rev-vdW-DF2 predicts that cyclo-[CH(SiH3)CHCHCHCH] on Si-terminated Mo3Si(110) has a Si–C bond distance in the adsorbate of 1.94 Å and a longest C-C bond length in the adsorbate of 1.54 Å.
rev-vdW-DF2 predicts that Si(CH3)(N(C(CH3)(NCH3))(CH3)) adsorbed on Ru(0001) has a Si–C bond distance in the adsorbate of 1.89 Å.